First-principles data

When Pd2NbZr7 in #38 is calculated with WC (remark: doubtful: it includes the strain energy of another functional's geometry), the energy relative to the composition-weighted average of Nb4Pd and Zr4Pd in their Fmmm forms is 11.77 meV atom⁻¹.